DFT results

| formula | space group | case | method | calculated band-gap energy [eV] |
|---|---|---|---|---|
| Pb2HfTiO6 | Fm-3m, No. 225 | - | PBEsol | 2.41 |
| NaZr2Cl6 | P-31m, No. 162 | - | TASK | 0.00 |
| Cd3SbCl3 | Pm, No. 6 | - | PBEsol+D3(BJ) | 0.59 |
| Hg2Zn5S5Se2 | R3m, No. 160 | +1.6% biaxial strain in the (0001) plane, other dimensions held | HSE06 | 1.67 |